## Sc3Mg2Al (P-3m1, No. 164)
r2SCAN meta-GGA results
lightness (L*): 80
a* value: -1
colour coordinate b*: 5
C* (CIELAB color): 5

## Cs2Na2B10O17 (C2/c)
r2SCAN meta-GGA results
per-atom electron population of the occupied Cs(5p) states: 5.9
Cs 5p-band center vs. VBM (occupied states): -6.59 eV
per-atom electron population of the occupied B(2p) states: 1.1
B 2p-band center vs. VBM (occupied states): -5.23 eV
per-atom electron population of the occupied O(2p) states: 4.9
O 2p-band center vs. VBM (occupied states): -3.15 eV

## La2YMgC (P4/mmm, No. 123)
r2SCAN meta-GGA results
reflectance at 450 nm: 52 %
reflectance at 550 nm: 50 %
reflectance at 633 nm: 51 %
reflectance at 650 nm: 50 %

## Ca2PuO4 (Pbam, No. 55)
r²SCAN+U results
calcium electric field gradient (V_zz): -1.90 ×10²¹ V/m²
η_Q(Ca): 0.85
magnitude of C_Q(Ca): 1.87 MHz
highest Ca NQR frequency: 0.370 MHz

## Pt2ZrIn (Fm-3m, No. 225)
r2SCAN meta-GGA results
reflectance dip wavelength: 440 nm
minimum reflectance of the dip: 35 %

## LiTl2PaS4 (P2/m, No. 10)
r²SCAN+rVV10 results
mean atomic volume: 25 Å^3/atom

## Ti8N5 (P-4m2, No. 115)
r2SCAN meta-GGA results
average partial charge on titanium by Bader partitioning: 1.22 e
average partial charge on nitrogen by Bader partitioning: -1.95 e

## Na2Li3IrO6 (C2/m)
r2SCAN meta-GGA results
density of states at the Fermi level: 0.34 per eV per atom

## RhNbO4 (I4_1md, No. 109)
r2SCAN meta-GGA results
C11: 497 GPa
C12: 32.8 GPa
C13: 184 GPa
C33: 365 GPa
C44: 90.5 GPa
C66: 31.2 GPa

## Sc3Pd2Ag4 (C2/c)
r2SCAN meta-GGA results
density of states at the Fermi level: 0.51 per eV per atom

## SrPdAl6 (P4/mmm, No. 123)
r2SCAN meta-GGA results
ΔH_f: -0.4 eV atom⁻¹

## Ca2Sb (I4/mmm)
r²SCAN+rVV10 shifted to the HSE06 gap results
calculated absorption onset relative to the band gap: 0.20 eV
direct optical absorption onset E_onset at 10 μm⁻¹: 1.71 eV
absorption coefficient at 589 nm from direct transitions: 24 per μm
ideal solar conversion efficiency of a 0.5 micron thick PV cell without phonon-assisted absorption: 9.9 %

## Y2Nb2GeSi (P4mm)
r2SCAN meta-GGA results
log-log slope of magnetic moment versus volume: -0.17
bulk modulus (K): 106 GPa

## LaRuGa4 (Pmma, No. 51)
r2SCAN meta-GGA results
average Bader volume per La atom: 22.4 Å³
average Bader volume per Ru atom: 19.8 Å³
average Bader volume per Ga atom: 18.0 Å³

## Ba2Mg4AgGe3 (P-4m2)
r2SCAN meta-GGA results
ΔH_f: -0.5 eV atom⁻¹

## Ca2Pd4Ge3Sb (P-4m2)
r2SCAN meta-GGA results
d_NN(Pd–Ge): 2.45 angstrom
d_NN(Pd–Sb): 2.65 angstrom
d_NN(Ca–Pd): 3.31 angstrom